Simulation summary

Within PBE+D3(BJ), a two-dimensional crystal of SnZnSe2 (R3m) (1 layer) (remark: doubtful) is found to have a VBM depth below vacuum of 6.15 eV.
CoNiSi2 (P21) was studied in vdW-DF2, where its density of states within about 0.2 eV of the Fermi energy equals 0.400 states/eV per atom.
Within HSE06@PBE, the (11-20) surface of InAlPAs (R3m) (6.1 Å film) is found to have a computed minimum vertical band gap of 1.236 eV.
A two-dimensional crystal of BiSbTe3 (R3m) (3 layers) was studied in PBE+D3(BJ), where its average nearest-neighbor distance equals 3.059 angstrom, its vertical height h between the lowest and highest atoms equals 27.65 angstrom and its average spacing between neighboring layers equals 10.10 angstrom.
A substitutional Sb impurity at the Ge site (next to 4 Ge) in SnGe (P3m1) (1 in 12) was studied in optB88-vdW, where its ΔE_sub equals 0.08 eV.
GeSb2Se2Te2 (Cm) was studied in MACE-MPA-0 (machine-learned potential) (remark: doubtful: it includes the strain energy of another functional's geometry), where its ΔHf equals -0.16 eV per atom.
The (11-20) surface plane of TaCu (P-6m2) (7.0 Å film) was studied in PBE, where its average nearest-neighbor distance equals 2.607 angstrom, its film thickness (nucleus to nucleus) equals 5.372 angstrom and its minimum interatomic distance equals 2.487 angstrom.
A (0001)-oriented slab of Fe3Ni2 (about 8 Å thick ({111} on the underlying cubic axes)) was studied in PBEsol, where its net magnetization equals 2.02 μ_B/atom.
Within r2SCAN+D3(BJ)-ATM, a neutral As antisite on the In site (site 1 of 5) in In5AlAs6 (Cm) (36-atom cell, from the pure elements) is found to have a defect formation energy of 2.15 eV.
Zn4TeS3 (P-43m) was studied in Stillinger-Weber (force field), where its cell volume per atom equals 22.1 A^3/atom.
The (110) surface plane of NaCl-type lithium iodide (6.3 Å film) was studied in RPBE, where its electron affinity (EA) equals 2.22 eV. Measurements on LiI (Fm-3m) find an electron affinity of 1.4 eV.
Within PBEsol, the (11-20) surface of RuIr (R-3m) (4.0 Å film) is found to have a density of states within about 0.2 eV of the Fermi energy of 1.132 states/eV per atom.